Relaxed structures from a DFT study of Al on Cd's site at the perfect screw dislocation in CdTe (F-43m)

They can include metastable forms and reference structures, such as a clean host or a free molecule. Learned potentials proposed many of the starting structures, and made any amorphous part.

The defect in the dipole's cell (AlCd287Te288, charge +1), relaxed in r2SCAN:
576
Lattice="24.4714 -22.6404 2.3182 23.7863 22.6404 -2.3204 0 0 18.5481" pbc="T T T"
Cd 33.034 11.837 -0.913
Cd 30.345 8.063 -0.8
Cd 16.944 11.719 -0.823
Te 16.916 14.553 -0.768
Te 27.672 7.106 -0.661
Te 30.352 10.898 -0.729
Cd 22.298 7.98 -0.648
Te 22.302 10.818 -0.649
Cd 24.973 11.787 -0.622
Te 24.959 14.622 -0.47
Cd 19.59 15.511 -0.525
Cd 27.63 15.59 -0.525
Te 19.555 18.334 -0.201
Te 27.572 18.42 -0.24
Cd 22.214 19.319 -0.154
Te 2.277 -0.473 0.223
Cd 30.568 -3.237 0.337
Cd 45.15 0.423 0.32
Cd 4.935 0.503 0.28
Te 42.486 -0.566 0.447
Cd 14.454 -3.314 0.486
Te 10.299 -0.445 0.51
Te 36.091 -4.145 0.634
Te 4.896 3.331 0.55
Cd 39.755 4.183 0.771
Cd 7.56 4.279 0.755
Te 7.562 7.116 0.814
Cd 36.031 -6.962 0.929
Cd 37.071 0.388 0.877
Te 37.077 3.227 1.007
Te 39.735 7.022 0.966
Cd 10.245 8.011 1.094
Cd 12.912 11.814 1.149
Cd 34.378 8.025 1.225
Te 12.943 3.243 1.298
Cd 11.917 -6.972 1.404
Cd 12.921 0.404 1.407
Te 15.599 7.034 1.352
Te 34.371 10.865 1.38
Cd 15.622 4.188 1.539
Cd 31.702 4.265 1.522
Te 31.698 7.103 1.492
Te 18.279 10.795 1.51
Te 9.245 -7.962 1.605
Cd 18.282 7.954 1.559
Cd 28.995 11.83 1.601
Te 11.931 -4.136 1.724
Te 20.984 3.255 1.739
Te 23.648 7.061 1.677
Cd 26.318 8.03 1.659
Te 26.323 10.866 1.691
Cd 20.955 11.746 1.667
Te 34.439 -0.456 1.771
Te 29.029 3.332 1.751
Cd 23.65 4.226 1.798
Te 20.933 14.581 1.794
Te 28.986 14.665 1.777
Cd 38.599 -3.309 1.906
Te 18.349 -0.56 1.863
Cd 23.604 15.55 1.859
Cd 6.451 -3.242 1.975
Cd 21.008 0.422 1.987
Cd 29.06 0.508 2.009
Te 26.406 -0.476 2.077
Te 23.551 18.377 2.149
Cd 26.215 19.354 2.106
Te 23.89 -4.265 2.494
Cd 18.52 -3.347 2.525
Cd 26.547 -3.287 2.52
Te 6.281 -0.45 2.582
Te 46.52 -0.511 2.608
Cd 0.925 0.467 2.562
Te 31.944 -4.197 2.689
Cd 23.999 -18.419 2.831
Cd 23.964 -7.093 2.783
Te 15.869 -4.302 2.811
Cd 34.579 -3.175 2.781
Cd 41.1 0.368 2.813
Cd 8.928 0.526 2.834
Te 21.33 -19.387 2.895
Te 21.298 -8.058 2.858
Te 29.341 -7.983 2.871
Te 23.992 -15.583 2.963
Cd 26.66 -14.62 2.978
Te 26.666 -11.781 2.955
Cd 21.299 -10.893 2.982
Cd 29.333 -10.822 3.044
Cd 32.011 -7.032 3.027
Cd 18.626 -14.68 3.083
Te 18.627 -11.843 3.146
Cd 15.925 -7.124 3.11
Te 38.448 -0.645 3.094
Te 41.09 3.213 3.064
Te 8.918 3.352 3.084
Te 34.714 -11.782 3.271
Te 37.382 -7.983 3.276
Cd 38.398 8.003 3.308
Cd 35.727 4.218 3.353
Te 11.591 7.054 3.434
Cd 13.258 -10.822 3.498
Te 35.722 7.058 3.517
Te 14.248 10.85 3.5
Cd 11.591 4.207 3.582
Cd 14.263 8.002 3.649
Te 13.256 -7.981 3.677
Cd 33.035 11.84 3.721
Te 33.05 3.357 3.845
Cd 30.346 8.063 3.814
Cd 16.934 11.738 3.816
Cd 40.054 -7.128 3.864
Cd 7.881 -7.033 3.95
Te 14.309 -0.657 3.852
Te 16.954 3.218 3.886
Te 19.624 7.02 3.892
Te 30.353 10.899 3.899
Te 16.92 14.574 3.882
Cd 19.626 4.178 4.04
Te 27.675 7.104 3.97
Cd 22.297 7.981 3.991
Te 22.299 10.82 3.988
Cd 24.971 11.787 4.016
Cd 16.951 0.367 4.135
Cd 33.049 0.538 4.066
Te 25.009 3.298 4.123
Cd 27.672 4.271 4.063
Cd 19.594 15.519 4.118
Cd 27.624 15.587 4.115
Te 40.026 -4.31 4.19
Cd 10.461 -3.185 4.174
Te 24.951 14.622 4.169
Te 7.816 -4.192 4.255
Te 22.382 -0.512 4.331
Te 30.408 -0.446 4.348
Cd 42.681 -3.343 4.445
Cd 25.039 0.469 4.368
Te 19.538 18.342 4.436
Te 27.574 18.418 4.398
Cd 22.199 19.323 4.484
Cd 22.522 -3.322 4.785
Te 19.871 -4.302 4.858
Te 27.909 -4.225 4.866
Te 2.276 -0.473 4.862
Cd 4.935 0.504 4.918
Cd 30.563 -3.233 4.955
Cd 45.162 0.428 4.956
Te 25.353 -19.344 5.138
Te 25.31 -8.022 5.12
Cd 14.458 -3.311 5.124
Te 42.499 -0.557 5.082
Te 10.299 -0.443 5.149
Cd 19.975 -18.459 5.232
Cd 28.019 -18.378 5.19
Cd 19.949 -7.126 5.176
Cd 27.972 -7.053 5.168
Te 36.094 -4.144 5.202
Te 4.896 3.332 5.187
Te 28.015 -15.541 5.298
Cd 22.64 -14.66 5.288
Te 22.646 -11.822 5.3
Cd 25.313 -10.859 5.268
Te 19.97 -15.621 5.389
Cd 30.684 -14.589 5.436
Te 30.694 -11.748 5.372
Te 17.281 -8.067 5.419
Te 33.386 -7.965 5.365
Cd 39.763 4.195 5.408
Cd 7.561 4.282 5.391
Te 7.563 7.12 5.448
Cd 17.28 -10.901 5.475
Cd 37.05 0.431 5.521
Cd 33.368 -10.811 5.559
Cd 36.055 -6.976 5.574
Te 37.076 3.26 5.644
Te 39.737 7.033 5.604
Cd 10.246 8.015 5.725
Te 14.599 -11.799 5.789
Cd 12.908 11.83 5.788
Te 12.944 3.247 5.934
Cd 34.383 8.036 5.859
Cd 11.919 -6.971 6.039
Cd 12.921 0.407 6.043
Te 15.597 7.041 5.996
Te 34.373 10.875 6.016
Te 31.692 7.148 6.128
Te 18.275 10.803 6.147
Te 9.247 -7.96 6.24
Cd 15.622 4.194 6.178
Cd 31.674 4.323 6.152
Cd 18.281 7.962 6.196
Cd 29.002 11.822 6.237
Te 23.655 7.059 6.311
Cd 26.326 8.026 6.293
Te 26.328 10.863 6.324
Cd 20.953 11.75 6.304
Te 11.934 -4.134 6.36
Te 34.422 -0.425 6.399
Te 20.991 3.254 6.374
Te 29.022 3.343 6.386
Cd 23.658 4.223 6.435
Te 20.923 14.584 6.442
Te 28.989 14.659 6.41
Cd 38.6 -3.318 6.499
Te 18.354 -0.561 6.497
Cd 23.597 15.55 6.5
Cd 6.452 -3.241 6.612
Cd 21.014 0.421 6.623
Cd 29.041 0.519 6.637
Te 26.391 -0.468 6.711
Cd 26.215 19.355 6.741
Te 23.55 18.378 6.781
Te 23.864 -4.27 7.127
Cd 26.508 -3.28 7.131
Cd 18.526 -3.347 7.164
Te 46.519 -0.508 7.25
Te 6.282 -0.449 7.22
Cd 0.925 0.468 7.202
Te 31.934 -4.187 7.321
Cd 34.57 -3.166 7.313
Cd 23.964 -7.096 7.435
Te 15.874 -4.299 7.449
Cd 41.113 0.38 7.441
Te 21.335 -19.382 7.531
Cd 24.004 -18.415 7.468
Te 21.297 -8.058 7.501
Te 29.337 -7.982 7.509
Cd 8.928 0.53 7.471
Te 23.995 -15.58 7.6
Cd 26.664 -14.618 7.613
Te 26.669 -11.779 7.593
Cd 21.3 -10.892 7.622
Cd 32.003 -7.025 7.636
Cd 18.629 -14.675 7.722
Cd 29.337 -10.822 7.673
Cd 15.927 -7.12 7.745
Te 38.459 -0.643 7.696
Te 41.094 3.222 7.7
Te 8.918 3.356 7.722
Te 18.628 -11.839 7.785
Te 34.715 -11.778 7.895
Cd 38.402 8.012 7.946
Te 37.369 -7.962 7.979
Cd 35.73 4.24 7.994
Cd 13.261 -10.815 8.135
Te 11.592 7.06 8.069
Te 14.242 10.872 8.149
Cd 11.593 4.211 8.218
Te 35.724 7.077 8.157
Te 13.258 -7.975 8.314
Cd 14.26 8.017 8.289
Cd 33.038 11.839 8.361
Cd 40.05 -7.11 8.507
Te 14.31 -0.658 8.488
Te 16.959 3.211 8.517
Te 33.034 3.427 8.468
Te 19.63 7.017 8.522
Cd 30.35 8.063 8.473
Te 30.355 10.9 8.544
Cd 16.937 11.74 8.457
Te 16.887 14.579 8.538
Cd 7.882 -7.034 8.586
Cd 33.005 0.624 8.649
Te 27.677 7.106 8.611
Cd 22.302 7.979 8.623
Te 22.305 10.818 8.619
Cd 24.977 11.785 8.649
Cd 19.629 4.175 8.673
Cd 27.677 4.274 8.707
Cd 27.631 15.586 8.747
Te 39.99 -4.291 8.83
Cd 10.463 -3.186 8.81
Cd 16.954 0.36 8.769
Te 25.014 3.299 8.765
Te 24.958 14.62 8.801
Cd 19.571 15.522 8.762
Te 7.817 -4.194 8.892
Te 22.384 -0.51 8.972
Te 30.395 -0.433 8.973
Cd 25.041 0.471 9.015
Te 27.574 18.417 9.033
Cd 42.656 -3.338 9.081
Te 19.54 18.346 9.06
Cd 22.203 19.324 9.115
Cd 22.533 -3.318 9.436
Te 19.878 -4.297 9.5
Te 27.837 -4.241 9.488
Cd 30.454 -3.231 9.53
Te 2.277 -0.472 9.5
Cd 45.153 0.428 9.596
Cd 4.935 0.506 9.555
Te 42.486 -0.554 9.722
Te 25.354 -19.343 9.777
Cd 28.02 -18.376 9.827
Te 25.326 -8.021 9.767
Cd 19.945 -7.121 9.814
Cd 28 -7.067 9.826
Te 36.098 -4.118 9.81
Cd 14.458 -3.312 9.761
Te 10.299 -0.445 9.784
Te 4.897 3.335 9.825
Cd 19.98 -18.454 9.869
Te 28.015 -15.539 9.935
Cd 22.646 -14.657 9.926
Te 22.651 -11.819 9.939
Cd 25.319 -10.857 9.908
Te 19.975 -15.617 10.027
Te 30.691 -11.747 10.01
Te 33.379 -7.979 9.988
Cd 39.766 4.205 10.046
Cd 7.561 4.284 10.03
Cd 30.685 -14.59 10.071
Cd 17.283 -10.896 10.114
Te 17.279 -8.063 10.057
Cd 37.13 0.437 10.107
Te 7.564 7.124 10.086
Cd 33.37 -10.833 10.184
Cd 36.005 -6.94 10.24
Te 39.74 7.04 10.241
Te 37.081 3.266 10.276
Te 14.601 -11.791 10.427
Cd 10.248 8.006 10.365
Cd 34.382 8.031 10.507
Cd 12.909 11.792 10.458
Te 12.944 3.244 10.569
Te 15.607 7.026 10.618
Cd 11.92 -6.971 10.677
Cd 12.921 0.405 10.679
Te 34.373 10.871 10.658
Cd 15.626 4.179 10.808
Cd 31.692 4.296 10.836
Te 31.697 7.128 10.782
Cd 18.288 7.952 10.827
Te 18.29 10.793 10.773
Te 9.248 -7.96 10.877
Te 23.654 7.06 10.948
Cd 26.324 8.027 10.933
Cd 20.965 11.748 10.937
Cd 29.001 11.825 10.877
Te 11.935 -4.134 10.998
Te 34.412 -0.204 10.991
Te 20.989 3.254 11.01
Te 29.027 3.345 11.033
Te 26.328 10.864 10.962
Te 28.99 14.661 11.048
Te 18.353 -0.561 11.136
Cd 23.656 4.224 11.072
Te 20.936 14.583 11.065
Cd 23.608 15.551 11.129
Cd 38.592 -3.278 11.16
Cd 6.452 -3.243 11.248
Cd 34.136 -2.937 11.316
Cd 21.012 0.421 11.262
Cd 29.048 0.523 11.278
Te 26.402 -0.469 11.357
Te 23.549 18.378 11.415
Cd 26.214 19.354 11.376
Te 23.884 -4.261 11.776
Cd 18.525 -3.347 11.803
Cd 26.538 -3.276 11.81
Cd 0.924 0.472 11.838
Te 31.786 -4.209 11.926
Te 6.281 -0.452 11.856
Te 46.518 -0.507 11.885
Cd 24.004 -18.413 12.106
Te 21.297 -8.054 12.137
Cd 23.96 -7.088 12.067
Te 15.873 -4.3 12.087
Cd 41.087 0.368 12.085
Cd 8.927 0.525 12.106
Te 21.335 -19.381 12.17
Te 24.001 -15.576 12.239
Te 26.682 -11.771 12.233
Te 29.392 -7.971 12.172
Cd 26.67 -14.612 12.253
Cd 21.302 -10.888 12.259
Cd 29.35 -10.814 12.318
Cd 32.08 -7.038 12.284
Te 41.087 3.213 12.336
Cd 18.634 -14.671 12.359
Te 18.631 -11.835 12.422
Cd 15.925 -7.121 12.385
Te 38.423 -0.636 12.351
Te 8.917 3.351 12.358
Te 34.714 -11.778 12.532
Cd 35.734 4.211 12.646
Cd 38.399 8.001 12.587
Te 37.319 -7.948 12.722
Te 11.59 7.05 12.707
Cd 13.26 -10.817 12.776
Te 35.723 7.051 12.797
Te 14.274 10.817 12.77
Cd 11.592 4.201 12.855
Cd 14.272 7.965 12.921
Te 13.256 -7.978 12.953
Cd 33.035 11.839 13
Te 14.308 -0.659 13.124
Te 33.053 3.358 13.145
Cd 30.346 8.064 13.113
Cd 16.96 11.714 13.088
Te 16.939 14.554 13.15
Cd 40.063 -7.079 13.175
Cd 7.883 -7.034 13.223
Te 16.956 3.21 13.156
Te 19.629 7.014 13.159
Te 30.353 10.9 13.183
Cd 19.627 4.173 13.31
Te 27.675 7.105 13.251
Cd 22.301 7.979 13.261
Te 22.306 10.818 13.257
Cd 24.977 11.786 13.287
Cd 10.462 -3.187 13.447
Cd 16.952 0.36 13.407
Cd 33.034 0.541 13.424
Te 25.01 3.3 13.403
Cd 27.673 4.272 13.352
Te 24.958 14.622 13.437
Cd 19.613 15.521 13.394
Cd 27.631 15.588 13.385
Te 40.016 -4.275 13.461
Te 7.817 -4.194 13.529
Te 22.385 -0.509 13.61
Te 30.395 -0.43 13.63
Cd 42.68 -3.33 13.71
Cd 25.042 0.472 13.656
Te 19.543 18.343 13.698
Te 27.574 18.418 13.669
Cd 22.206 19.323 13.753
Te 19.876 -4.298 14.137
Cd 22.529 -3.318 14.075
Te 2.275 -0.474 14.135
Te 27.912 -4.216 14.151
Cd 45.151 0.43 14.23
Cd 4.933 0.503 14.19
Cd 30.555 -3.193 14.282
Te 25.359 -19.337 14.413
Te 25.324 -8.015 14.396
Cd 14.457 -3.312 14.398
Te 42.485 -0.553 14.357
Te 10.298 -0.446 14.421
Cd 19.973 -18.458 14.506
Cd 28.025 -18.365 14.465
Cd 25.321 -10.853 14.543
Cd 19.944 -7.122 14.452
Cd 27.986 -7.045 14.451
Te 4.894 3.331 14.461
Te 28.031 -15.525 14.573
Cd 22.644 -14.657 14.562
Te 22.653 -11.817 14.575
Te 19.973 -15.62 14.664
Cd 30.702 -14.564 14.711
Te 30.73 -11.713 14.651
Te 17.278 -8.067 14.695
Te 33.562 -7.923 14.675
Te 36.153 -4.444 14.663
Cd 39.757 4.177 14.688
Cd 7.558 4.278 14.664
Te 7.558 7.117 14.724
Cd 17.28 -10.901 14.752
Cd 33.421 -10.825 14.846
Cd 37.056 0.386 14.831
Al 36.099 -7.046 14.903
Te 37.075 3.219 14.927
Te 39.733 7.017 14.879
Cd 10.245 7.987 15.007
Cd 12.902 11.756 15.04
Te 14.598 -11.8 15.066
Cd 34.382 8.025 15.141
Te 12.942 3.242 15.208
Cd 11.918 -6.971 15.315
Cd 12.919 0.403 15.317
Te 15.607 7.02 15.267
Te 34.371 10.865 15.294
Te 31.695 7.124 15.418
Te 18.291 10.787 15.419
Te 9.246 -7.961 15.516
Cd 15.625 4.175 15.451
Cd 31.69 4.296 15.473
Cd 18.289 7.946 15.467
Cd 28.998 11.826 15.515
Te 11.933 -4.135 15.636
Te 20.986 3.255 15.649
Te 23.65 7.06 15.587
Cd 26.32 8.028 15.571
Te 26.325 10.865 15.601
Cd 20.965 11.744 15.576
Te 34.452 -0.573 15.654
Te 29.025 3.34 15.673
Cd 23.653 4.225 15.711
Te 20.945 14.579 15.708
Te 28.988 14.662 15.686
Te 18.351 -0.561 15.773
Cd 23.614 15.551 15.769
Cd 38.6 -3.463 15.863
Cd 6.452 -3.243 15.885
Cd 21.011 0.421 15.899
Cd 29.048 0.519 15.948
Te 26.4 -0.471 15.996
Cd 26.217 19.355 16.013
Te 23.553 18.378 16.052
Te 23.887 -4.263 16.41
Cd 18.524 -3.347 16.44
Cd 26.541 -3.281 16.443
Te 6.281 -0.451 16.492
Te 46.515 -0.509 16.52
Cd 0.922 0.467 16.474
Te 31.948 -4.194 16.602
Cd 24.002 -18.413 16.742
Cd 23.96 -7.091 16.703
Te 15.872 -4.302 16.724
Cd 34.628 -3.296 16.721
Cd 41.072 0.341 16.725
Cd 8.927 0.526 16.744
Te 21.332 -19.381 16.806
Te 21.296 -8.057 16.772
Te 29.387 -7.98 16.767
Te 23.999 -15.577 16.874
Cd 26.668 -14.614 16.888
Te 26.68 -11.774 16.865
Cd 21.298 -10.893 16.895
Cd 18.624 -14.682 16.997
Cd 29.348 -10.821 16.956
Cd 15.924 -7.123 17.021
Cd 32.05 -7.016 16.95
Te 38.439 -0.728 16.999
Te 41.083 3.19 16.977
Te 8.917 3.352 16.994
Te 18.627 -11.845 17.059
Te 37.322 -7.995 17.11
Te 34.704 -11.799 17.194
Cd 38.395 7.996 17.221
Cd 35.725 4.207 17.277
Te 11.591 7.049 17.349
Cd 13.258 -10.82 17.412
Te 35.72 7.047 17.432
Te 14.249 10.848 17.398
Cd 11.592 4.202 17.494
Te 13.255 -7.98 17.59
Cd 14.263 7.997 17.554
Te 33.06 3.301 17.748
Cd 40.077 -7.127 17.755
Te 14.307 -0.66 17.762
Te 16.955 3.21 17.798
Te 19.626 7.015 17.802
Cd 7.882 -7.033 17.861
Cd 19.626 4.174 17.95
Cd 16.951 0.36 18.045
Cd 33.09 0.468 17.96
Te 25.007 3.299 18.04
Cd 27.67 4.273 17.987
Cd 10.46 -3.186 18.085
Te 40.04 -4.335 18.154
Te 7.815 -4.194 18.166
Te 22.382 -0.511 18.247
Te 30.423 -0.455 18.261
Cd 25.039 0.47 18.293
Cd 42.697 -3.348 18.361
Cd 22.532 -3.32 18.709
Te 19.877 -4.298 18.773
Te 27.916 -4.229 18.778
Te 25.351 -19.344 19.049
Te 25.33 -8.02 19.025
Cd 19.965 -18.469 19.143
Cd 28.017 -18.378 19.102
Cd 19.943 -7.123 19.087
Cd 28.001 -7.058 19.067
Te 28.014 -15.542 19.21
Cd 22.639 -14.662 19.198
Te 22.65 -11.823 19.21
Cd 25.317 -10.856 19.177
Te 19.968 -15.629 19.3
Te 30.691 -11.752 19.289
Te 17.277 -8.069 19.331
Te 33.383 -7.978 19.286
Cd 30.684 -14.594 19.352
Cd 17.278 -10.903 19.387
Cd 33.366 -10.826 19.49
Te 14.597 -11.805 19.7
